DFT results

Q: What does LDA give for zinc-blende InP (remark: doubtful)?
A: The direction-averaged optical dielectric constant is 12.21 and the isotropically averaged refractive index n(λ → ∞) is 3.495.
In the lab, it shows an electronic permittivity of 9.61 (cubic) and a refractive index of 3.29 (at 1000 nm).

Task: estimate the PBE result for AlGaNSb in Pmm2.
Answer: average volume per atom 18.9 A^3/atom

Task: estimate the LDA result for CdS (cadmium sulfide) in P6$_3$mc (at the lattice parameters of CdSe).
Answer: hole effective mass m$_h$* harmonically averaged over directions 0.251 m_0
In the lab, unstrained CdS (wurtzite, P63mc) shows a hole mass of 0.8 m_e.

Task: estimate the PBEsol result for Hf3SiO8 in I-42m.
Answer: average volume per atom 10.4 A^3/atom

Q: What does r2SCAN give for GeSc$_2$Se$_2$Te$_2$ in I$\bar{4}$m2 ((001) plane strained biaxially by -1%)?
A: The average volume per atom is 25.8 A^3/atom.

Task: estimate the PBE result for NaLaZr$_2$O$_6$ (sodium lanthanum zirconium oxide) in Pmm2 (P = 6 GPa).
Answer: calculated bandgap energy 3.46 eV

Q: What does GW (G0W0 from PBE) give for rock-salt RbBr in Fm-3m?
A: The calculated minimum direct band gap is 6.631 eV.
Experiment gives it a band gap of 7.4 eV (rocksalt).

Q: What does mBJ give for MgCdZn$_4$O$_6$ (magnesium cadmium zinc oxide) in Cm (uniaxial strain ε = -2.4% along [010])?
A: The calculated bandgap energy is 2.48 eV.

Q: What does HSE06@PBE give for Ag$_2$TeO$_3$ in C2/m (uniaxial strain ε = -3% along [100])?
A: The calculated bandgap energy is 2.51 eV.

Task: estimate the PBEsol result for CoPdSi2 in P21 (-4.5% biaxial strain in the (001) plane).
Answer: unit-cell edge length a 4.383 angstrom, unit-cell parameter b 4.405 angstrom, cell parameter along the c axis 4.994 angstrom, ρ$_{calc}$ 7.633 g/cm³, average nearest-neighbour interatomic distance 2.333 angstrom and minimum first-shell distance around Pd 2.392 angstrom

Q: What does PBE give for KRu$_2$S$_6$ (potassium ruthenium sulfide) in Fd$\bar{3}$m?
A: The density of states N(E) averaged over approximately E$_F$ ± 0.4 eV is 1.043 states/eV per atom.

Task: estimate the r2SCAN result for SnGe$_2$S$_3$ in P4/mmm (at the lattice parameters of SnGe$_2$Se$_3$).
Answer: average nearest-neighbour interatomic distance 2.678 angstrom and mean distance between the sulfur site and the 6 closest atoms 2.884 angstrom

Task: estimate the PET-OMAD-S (machine-learned potential) result for MgZn$_2$Te$_3$ (magnesium zinc telluride) in Imm2 ((001) plane strained biaxially by +3%).
Answer: strain energy 8.090 meV/atom and average of the two in-plane principal stresses (tension taken as positive) 1.400 GPa

Q: What does PBEsol give for Li$_2$PbWO$_6$ (lithium lead tungsten oxide) in P4/m?
A: The unit-cell edge length a is 5.502 angstrom, the cell parameter along the c axis is 3.963 angstrom, the ρ$_{calc}$ is 6.933 g/cm³ and the average nearest-neighbour interatomic distance is 2.020 angstrom.

Q: What does PBE give for HfCo3C4 in P63/m?
A: The heat of formation is 0.37 eV per atom.

Q: What does rev-vdW-DF2 give for Mn$_2$AsP$_2$ in P6$_3$/mmc?
A: The heat of formation is -0.17 eV per atom.